Simulation summary

InScN₂ in P4/mmm, (110) surface plane, 4.5 Å film by PBE0 -> calculated energy gap 1.4 eV
Li10PNCl4 in Pm by HSE06@PBE -> calculated energy gap 2.0 eV
C14 Os₂Y, (10-10) surface plane, 13.6 Å film by vdW-DF -> electronic density of states near the Fermi level (within about 0.2 eV) 1.149 states/eV per atom
Pt₄GeSi in C2/m, (100) surface plane, 6.6 Å film by DFT-PBE (remark: doubtful) -> electronic density of states near the Fermi level (within about 0.2 eV) 0.216 states/eV per atom
AlIn₂NAs₂ in Imm2 by DFT-PBE -> lattice constant a 3.849 angstrom, lattice constant b 4.093 angstrom, cell length c 16.66 angstrom, density 5.321 g cm⁻³, average nearest-neighbor distance ⟨d_NN⟩ 2.352 angstrom, minimum nearest-neighbour distance 2.060 angstrom
Ga₂AlN₃ in Imm2, (100) surface plane, 9.5 Å film by PBE+D3(BJ) -> conduction band minimum below the vacuum level 3.7 eV
V₂CoSe₄ in C2/m, (010) surface plane, 8.3 Å film by DFT-PBEsol -> average nearest-neighbor distance ⟨d_NN⟩ 2.337 angstrom, slab thickness between the outermost nuclei 7.204 angstrom, minimum nearest-neighbour distance 2.236 angstrom
B₂NAs in P3m1 by DFT-PBE -> volume 10 Å³ per atom